Calculated properties

Calculations on Hg2TiTe4 (I-4) with HSE06 with spin-orbit coupling yield an Eg,dir − Eg (HSE06+SOC) of 0.60 eV and a spin–orbit lowering of the HSE06 gap Eg of 0.09 eV. Calculations on HgPt4S5 (P2/c) with HSE06 with spin-orbit coupling yield an Eg,dir − Eg (HSE06+SOC) of 0.12 eV and a spin–orbit lowering of the HSE06 gap Eg of 0.09 eV. With HSE06 with spin-orbit coupling, we obtain for CuGaSi2As4 (I-4) an Eg,dir − Eg (HSE06+SOC) of 0.23 eV and a spin–orbit lowering of the HSE06 gap Eg of 0.06 eV. Calculations on K2Be2TeS4 (C2/m) with HSE06 with spin-orbit coupling yield an Eg,dir − Eg (HSE06+SOC) of 0.12 eV and a spin–orbit lowering of the HSE06 gap Eg of 0.02 eV. Calculations on TlAgSe (Pnma) with HSE06 with spin-orbit coupling yield an Eg,dir − Eg (HSE06+SOC) of 0.10 eV and a spin–orbit lowering of the HSE06 gap Eg of 0.15 eV. Calculations on β-GaSe (P63/mmc) with HSE06 with spin-orbit coupling yield an Eg,dir − Eg (HSE06+SOC) of 0.00 eV and a spin–orbit lowering of the HSE06 gap Eg of 0.03 eV. Calculations on Cs2NiI6 (I4/mmm) with HSE06 with spin-orbit coupling yield an Eg,dir − Eg (HSE06+SOC) of 0.34 eV and a spin–orbit lowering of the HSE06 gap Eg of 0.18 eV. With HSE06 with spin-orbit coupling, we obtain for NaReP2 (P6_3/mmc) an Eg,dir − Eg (HSE06+SOC) of 0.00 eV and a spin–orbit lowering of the HSE06 gap Eg of 0.24 eV. Calculations on NaCu3Te2 (C2/m) with HSE06 with spin-orbit coupling yield an Eg,dir − Eg (HSE06+SOC) of 0.03 eV and a spin–orbit lowering of the HSE06 gap Eg of 0.06 eV. Calculations on Tl2SnI4 (Pbam) with HSE06 with spin-orbit coupling yield an Eg,dir − Eg (HSE06+SOC) of 0.04 eV and a spin–orbit lowering of the HSE06 gap Eg of 0.15 eV. Calculations on Pb2GeS4 (P2_1) with HSE06 with spin-orbit coupling yield an Eg,dir − Eg (HSE06+SOC) of 0.21 eV and a spin–orbit lowering of the HSE06 gap Eg of 0.38 eV. Calculations on GaGeSe (R-3m) with HSE06 with spin-orbit coupling yield an Eg,dir − Eg (HSE06+SOC) of 0.00 eV and a spin–orbit lowering of the HSE06 gap Eg of 0.05 eV. Calculations on K3NaSr4Bi4 (P-3m1) with HSE06 with spin-orbit coupling yield an Eg,dir − Eg (HSE06+SOC) of 0.02 eV and a spin–orbit lowering of the HSE06 gap Eg of -0.18 eV. Calculations on Ag2PdI6 (C2/m) with HSE06 with spin-orbit coupling yield an Eg,dir − Eg (HSE06+SOC) of 0.21 eV and a spin–orbit lowering of the HSE06 gap Eg of 0.03 eV. With HSE06 with spin-orbit coupling, we obtain for LiSr2CuN2 (Pmmm) an Eg,dir − Eg (HSE06+SOC) of 0.00 eV and a spin–orbit lowering of the HSE06 gap Eg of 0.00 eV. Calculations on HgMo3Te2Se4 (P-6m2) with HSE06 with spin-orbit coupling yield an Eg,dir − Eg (HSE06+SOC) of 0.17 eV and a spin–orbit lowering of the HSE06 gap Eg of 0.02 eV. With HSE06 with spin-orbit coupling, we obtain for AgSb2Se3Cl (C2/m) an Eg,dir − Eg (HSE06+SOC) of 0.04 eV and a spin–orbit lowering of the HSE06 gap Eg of 0.07 eV. Calculations on SrThN2 (R-3m) with HSE06 with spin-orbit coupling yield an Eg,dir − Eg (HSE06+SOC) of 0.00 eV and a spin–orbit lowering of the HSE06 gap Eg of 0.34 eV. Calculations on KSbS2 (C2/c) with HSE06 with spin-orbit coupling yield an Eg,dir − Eg (HSE06+SOC) of 0.00 eV and a spin–orbit lowering of the HSE06 gap Eg of 0.07 eV. Calculations on α-zirconium nitride chloride (Pmmn) with HSE06 with spin-orbit coupling yield an Eg,dir − Eg (HSE06+SOC) of 0.00 eV and a spin–orbit lowering of the HSE06 gap Eg of 0.00 eV. Calculations on La2SnS4 (I-42d) with HSE06 with spin-orbit coupling yield an Eg,dir − Eg (HSE06+SOC) of 0.44 eV and a spin–orbit lowering of the HSE06 gap Eg of 0.03 eV. With HSE06 with spin-orbit coupling, we obtain for BaTiSe3 (Cmc21) an Eg,dir − Eg (HSE06+SOC) of 0.00 eV and a spin–orbit lowering of the HSE06 gap Eg of -0.06 eV. With HSE06 with spin-orbit coupling, we obtain for Zr2N2ICl (Pmm2) an Eg,dir − Eg (HSE06+SOC) of 0.00 eV and a spin–orbit lowering of the HSE06 gap Eg of 0.11 eV. With HSE06 with spin-orbit coupling, we obtain for AgAuBr2 (C2/m) an Eg,dir − Eg (HSE06+SOC) of 0.17 eV and a spin–orbit lowering of the HSE06 gap Eg of 0.16 eV. With HSE06 with spin-orbit coupling, we obtain for MgCdSi2As4 (P2221) an Eg,dir − Eg (HSE06+SOC) of 0.00 eV and a spin–orbit lowering of the HSE06 gap Eg of 0.05 eV. With HSE06 with spin-orbit coupling, we obtain for Tl3NbSe4 (I-43m) an Eg,dir − Eg (HSE06+SOC) of 0.17 eV and a spin–orbit lowering of the HSE06 gap Eg of 0.36 eV. With HSE06 with spin-orbit coupling, we obtain for Hg2W2TeSe3 (P3m1) an Eg,dir − Eg (HSE06+SOC) of 0.24 eV and a spin–orbit lowering of the HSE06 gap Eg of 0.25 eV. Calculations on HgPtS2 (C2/m) with HSE06 with spin-orbit coupling yield an Eg,dir − Eg (HSE06+SOC) of 0.14 eV and a spin–orbit lowering of the HSE06 gap Eg of 0.04 eV. Calculations on PtGeS (Pca2_1) with HSE06 with spin-orbit coupling yield an Eg,dir − Eg (HSE06+SOC) of 0.54 eV and a spin–orbit lowering of the HSE06 gap Eg of -0.01 eV. With HSE06 with spin-orbit coupling, we obtain for Tl2CdSiTe4 (I-42m) an Eg,dir − Eg (HSE06+SOC) of 0.00 eV and a spin–orbit lowering of the HSE06 gap Eg of 0.23 eV. Calculations on silver thiophosphate (I-42m) with HSE06 with spin-orbit coupling yield an Eg,dir − Eg (HSE06+SOC) of 0.31 eV and a spin–orbit lowering of the HSE06 gap Eg of 0.03 eV. With HSE06 with spin-orbit coupling, we obtain for KZnAs (P6_3/mmc) an Eg,dir − Eg (HSE06+SOC) of 0.00 eV and a spin–orbit lowering of the HSE06 gap Eg of 0.10 eV.